Calculated properties

Calculations on InBPAs (Pmm2, #25) with PET-MAD-S 1.6 (machine-learned potential) yield a Hill-averaged shear modulus G_H of 45.31 GPa, a Young's modulus (Voigt–Reuss–Hill average) of 116.4 GPa, a Voigt-Reuss-Hill Poisson ratio ν_VRH of 0.285, a calculated Vickers hardness (empirical relation) of 6.843 GPa, a longitudinal sound speed in the polycrystalline material of 5.444 km/s and a transverse sound velocity v_t of the polycrystalline aggregate of 2.987 km/s.
With PBE, we obtain for SrCo2P2 (I4/mmm) (+1.6% uniaxial strain along [001]) a D(E) averaged from about 0.2 eV below to about 0.2 eV above E_F of 0.734 states/eV per atom, a spin polarisation near the Fermi level of 32.86 % and a maximum spin magnetic moment on a single atom of 0.290 μB.
With PBEsol, we obtain for SnSi₃ (Fmm2, #42) a cell volume per atom of 24.5 Å³ per atom.
Calculations on Pb₄HgSnTe₆ (P3̄m1, #164) with MACE-MPA-0 (machine-learned potential) (remark: without LO-TO splitting) yield a maximum zone-center phonon frequency (no LO-TO splitting) of 135 cm-1.
Calculations on MgSnN₂ (R3m, #160) (same cell size and shape as MgGeN₂) with PBEsol yield a lowest zone-center optical phonon frequency (negative if imaginary) of 70.27 cm-1.
Calculations on Ga₂AlPAs₂ (P3m1, #156) ([0001] axis strained uniaxially by +2.4%) with GFN1-xTB (tight binding) yield a strain-induced change in total energy of 3.888 meV/atom and a uniaxial stress (tension positive) of 2.323 GPa.
With PBE0, we obtain for Pb₂HfTiO₆ (P4/mmm, #123) a calculated VBM–CBM gap of 3.53 eV.
Calculations on GeSi₂N₄ (Cc, #9) (-2% equibiaxial strain in (001)) with PBEsol yield a calculated VBM–CBM gap of 3.42 eV.
Calculations on Ni4GeSi3 (Amm2) with GFN1-xTB (tight binding) yield a cell volume per atom of 13.4 Å³ per atom.
With PBEsol, we obtain for Al2Au (I4/mcm) (+1.5% biaxial strain in the (110) plane) a strain perpendicular to the (110) plane of -2.127 %.
With PET-OMat-S (machine-learned potential), we obtain for TaNbB₂ (P2₁/m, #11) (P21/m-ordered, unlike-pair fraction 40%) a cell volume per atom of 11.5 Å³ per atom.
With PBEsol, we obtain for Cd₃Se₂Te (Cmc2₁, #36) (+2% equibiaxial strain in (010), other strain components zero) a strain-induced change in total energy of 7.018 meV/atom and an average in-plane stress (tensile positive) of 2.001 GPa.
Calculations on TaAs₂ (C2/m, #12) with PBE yield an E_form of -0.48 eV per atom.
With MACE-MPA-0 (machine-learned potential), we obtain for Sc₂GaAlO₆ (Cm, #8) an E_form of -3.15 eV per atom.
Calculations on FeCo₂NiB₄ (Pm, #6) (-1% equibiaxial strain in (010)) with PBEsol (remark: doubtful) yield a D(E) averaged from about 0.2 eV below to about 0.2 eV above E_F of 0.172 states/eV per atom.
With LAK, we obtain for Hf₃VCN₃ (Amm2, #38) a magnetization M of 0.25 μB/atom.
With PET-OMat-S (machine-learned potential), we obtain for HfZrN₂ (P6̄m2, #187) (+1.5% equibiaxial strain in (101̄0)) a strain-induced change in total energy of 8.015 meV/atom and an average in-plane stress (tensile positive) of 7.184 GPa.
Calculations on MoSiC₂ (P3m1, #156) ([0001] axis strained uniaxially by +3%) with PET-OMat-S (machine-learned potential) yield a strain-induced change in total energy of 10.28 meV/atom and a uniaxial stress (tension positive) of 10.22 GPa.
With PBEsol, we obtain for a nanosheet of WNCl (remark: doubtful) an electron work function of 5.32 eV.
Calculations on Ta₂NbWO₈ (Imm2, #44) (+0.8% equibiaxial strain in (001)) with PBEsol yield a d_max from O to its first coordination shell of 2.121 Å and a strain perpendicular to the (001) plane of -0.863 %.
Calculations on BaSrTi₂O₆ (Fm3̄m, #225) with PBE yield a unit-cell parameter a of 7.979 Å, a density of 5.449 g cm⁻³, an average nearest-neighbor distance of 2.160 Å, a min. Sr–1NN distance of 2.821 Å and a d_max from Sr to its first coordination shell of 2.821 Å.
Calculations on PbSi₅C₃Ge₃ (P3m1, #156) ([11̄00] axis strained uniaxially by +2.25%) with GFN1-xTB (tight binding) yield a cell volume per atom of 17.9 Å³ per atom.
With PBEsol, we obtain for Cu₂Mn₂AsSb (P4mm, #99) (remark: not the ground state) a magnetization M of 1.19 μB/atom.
Calculations on LaYO₃ (P3m1, #156) (-3.6% equibiaxial strain in (0001)) with PET-OMat-S (machine-learned potential) yield a cell volume per atom of 14.7 Å³ per atom.